First-principles data

Crystal; Space group; System; Method; Result
Y2Ni2Te; P-6m2; -1% biaxial strain in the (0001) plane; HSEsol+SOC; volume 21.4 Å³ per atom
TaCu₂; I4/mmm, no. 139; -; HSE06; volume 14.0 Å³ per atom
CaAl₂As₂; R3̄m, no. 166; -; r²SCAN-L; conduction-band effective mass 0.36 m_e
HfZr2N4; Cm; -; DSH+SOC; calculated band gap 1.92 eV